First-principles data

Q: What does r2SCAN give for MoIr$_{5}$ [Cmmm]?
A: The spectral width of the indefinite-permittivity range is 0.00 eV and the mean interband ε″ (800–2500 nm) is 89.

Q: What does r2SCAN+rVV10 give for AcMgSnBr [R$\bar{3}$m]?
A: The mean atomic volume is 32.6 A^3/atom.

Q: What does r2SCAN give for ScZnGa [Imm2]?
A: The magnetisation μ$_{0M}$ is 0.035 T and the degree of spin polarisation at the Fermi energy is 14 %.

Q: What does r2SCAN give for the 119Sn Mössbauer effect in ZnGaSn$_{2}$ [R3m]?
A: The mean IS (vs. CaSnO$_{3}$ or SnO$_{2}$) is 2.46 mm/s.

Q: What does r2SCAN+rVV10 shifted to the HSE06 gap give for YMnInTe$_{3}$ [Pnma]?
A: The refractive index extrapolated to infinite wavelength is 3.12, the ion-clamped dielectric constant is 9.75, the refractive index n (λ = 589 nm) is 3.93, the Δn (long-wavelength limit) is 0.099, the Δn at 589 nm is 0.286 and the lowest photon energy with direct absorption coefficient α$_{dir}$ ≥ 1 μm⁻¹ is 1.69 eV.

Q: What does r2SCAN + spin-orbit coupling give for Fe2IrGe [F-43m]?
A: The m$_{L}$(Ir) with spins along the a direction is 0.022 μ_B.

Task: estimate the r2SCAN result for Bi$_{2}$GeO$_{5}$ [Cmc2$_{1}$].
Answer: second-order elastic constant C$_{11}$ 136 GPa, second-order elastic constant C$_{12}$ 63.9 GPa, second-order elastic constant C$_{13}$ 34.1 GPa, second-order elastic constant C$_{22}$ 127 GPa, second-order elastic constant C$_{23}$ 18.2 GPa and second-order elastic constant C$_{33}$ 119 GPa

Task: estimate the r2SCAN+rVV10 result for IrPtBi$_{4}$ [P2/m].
Answer: number of 6p electrons per bismuth atom in filled states 3.1 and occupied Bi 6p band center relative to the Fermi level -3.09 eV

Task: estimate the HSE06 result for K$_{5}$V$_{3}$F$_{14}$ [Cccm].
Answer: theoretical band gap 3.40 eV

Task: estimate the r2SCAN result for YAg$_{2}$Au$_{4}$Al [R$\bar{3}$m].
Answer: reflectivity (450 nm) 68 %, reflectivity (550 nm) 72 %, reflectivity (633 nm) 70 % and reflectivity (650 nm) 70 %

Q: What does r2SCAN give for ZrPdPt$_{4}$ [C2/m]?
A: The bandgap calculated with spin–orbit coupling (SOC) is 0.00 eV.

Q: What does r2SCAN give for V2Sb [I4/mmm]?
A: The ρ × λ (worst axis) is 244 ×10⁻¹⁶ Ω m².

Task: estimate the HSE06 result for Ca$_{7}$IrN$_{6}$ [Ibam].
Answer: largest absolute integrated magnetization in any Ir atomic sphere 0.94 μ_B and largest absolute integrated magnetization in any N atomic sphere 0.21 μ_B

Q: What does r2SCAN give for Ag$_{6}$F$_{5}$ [C2/m]?
A: The bulk modulus B$_{0}$ is 78 GPa.

Task: estimate the r2SCAN result for KMnTeO$_{6}$ [P312].
Answer: magnetisation μ$_{0M}$ 0.18 T

Task: estimate the r2SCAN result for monazite-type yttrium phosphate.
Answer: B/G 2.06, longitudinal sound velocity v$_{L}$ 7.08 km s⁻¹, transverse sound velocity 3.84 km s⁻¹, mean acoustic wave velocity 4.29 km s⁻¹, Debye temperature θ$_{D}$ 568 K and minimum lattice thermal conductivity κ$_{min}$ 1.6 W/(m·K)

Q: What does r2SCAN give for Mg$_{4}$GeSi [P4/mmm]?
A: The DOS effective mass m$_{d}$* of the conduction band is 0.27 m0, the conduction band effective density of states N$_{c}$ at 300 K is 3.4e+18 cm^-3, the gap to the next-higher conduction band is 0.21 eV, the hole effective mass is 0.38 m0, the valence-band density-of-states effective mass is 1.8 m0 and the effective density of states in the valence band at 300 K is 6.2e+19 cm^-3.

Q: What does r2SCAN+U+rVV10 give for NaCu$_{2}$TeCl$_{8}$ [P$\bar{1}$]?
A: The number of 3d electrons per copper atom in filled states is 9.6, the barycentre of the filled part of the Cu 3d band referenced to the valence band edge E$_{v}$ is -2.68 eV, the number of 5s electrons per tellurium atom in filled states is 2.0, the barycentre of the filled part of the Te 5s band referenced to the valence band edge E$_{v}$ is -11.05 eV, the number of 5p electrons per tellurium atom in filled states is 2.6 and the number of 3p electrons per chlorine atom in filled states is 5.5.

Q: What does r2SCAN shifted to the HSE06 gap give for cobalt sulfarsenide [Pmn2$_{1}$]?
A: The index of refraction along a at a wavelength of 589 nm is 5.35, the index of refraction for b-polarized light (589 nm) is 5.17 and the refractive index n$_{c}$ at 589 nm is 4.87.

Task: estimate the r2SCAN result for BiHfIrO$_{6}$ [P$\bar{3}$1c].
Answer: mean atomic volume 13.4 A^3/atom

Q: What does r2SCAN give for Ba2Zn4GaAl3 [P-4m2]?
A: The ε$_{1}$ at 633 nm is -4.0 and the imaginary relative permittivity (2nk) at 633 nm is 19.

Task: estimate the r2SCAN+U shifted to the HSE06 gap result for LiCeO$_{2}$ [P2$_{1}$/c].
Answer: index of refraction for b-polarized light (589 nm) 2.04, refractive index along a* (λ = 589 nm) 2.04 and refractive index n$_{c}$ at 589 nm 2.08

Task: estimate the r2SCAN result for Ba$_{3}$CaSn$_{3}$ [Cmcm].
Answer: absorption cross section per unit volume of a small sphere in water from 400 to 700 nm 17 μm²/μm³ and absorption cross section per unit volume of a small sphere in water from 700 to 1350 nm 4.0 μm²/μm³

Q: What does r2SCAN give for Y$_{2}$ZnGa$_{2}$ [P4/mbm]?
A: The unscreened Drude plasma frequency ħω_p is 3.65 eV, the lowest unscreened intraband plasma energy over electric-field directions is 3.45 eV, the lowest-energy plasmon is 13.66 eV, the −Re(ε)/Im(ε) at a wavelength of 633 nm is 0.16, the α$_{s}$ (opaque sample) is 43 % and the VLT (10 nm film) is 30 %.

Q: What does r2SCAN + spin-orbit coupling give for MgIn2Se2S2 [R-3m]?
A: The SOC-corrected r2SCAN band gap is 1.61 eV.

Task: estimate the r2SCAN result for Bi$_{2}$MoO$_{6}$ [P4$_{2}$/mnm].
Answer: formation energy -1.59 eV atom⁻¹

Q: What does r2SCAN give for Sc$_{4}$Ru$_{2}$PdSn [R$\bar{3}$m]?
A: The first-neighbor distance r(Sc–Pd) is 2.74 angstrom, the first-neighbor distance r(Sc–Ru) is 2.80 angstrom and the first-neighbor distance r(Sc–Sn) is 2.90 angstrom.

Q: What does r2SCAN give for GeTa(PO$_{4}$)$_{3}$ [R3c]?
A: The mass per unit volume is 3.98 g/cm^3.

Q: What does r2SCAN give for Sc$_{2}$Rh$_{5}$Te [Pbam]?
A: The ε$_{2}$^inter(0.5 eV) is 35, the ε$_{2}$^inter(0.75 eV) is 33, the ε$_{2}$^inter(1 eV) is 34, the ε$_{2}$^inter(1.25 eV) is 36, the ε$_{2}$^inter(1.5 eV) is 36 and the ε$_{2}$^inter(2 eV) is 30.

Q: What does r2SCAN give for Y$_{2}$In$_{5}$Ga [Pbam]?
A: The ε$_{1}$ at 633 nm is -17 and the imaginary relative permittivity (2nk) at 633 nm is 30.

Q: What does r2SCAN give for Ti$_{2}$Ni$_{3}$Sn$_{2}$ [R3m]?
A: The average atomic basin volume of titanium from Bader analysis is 10.7 Å3, the average atomic basin volume of nickel from Bader analysis is 14.8 Å3 and the average atomic basin volume of tin from Bader analysis is 20.8 Å3.

Q: What does r2SCAN give for LaAg10Zn2 [Fmmm]?
A: The average Bader charge of La is 1.62 e, the average Bader charge of Ag is -0.20 e and the average Bader charge of Zn is 0.17 e.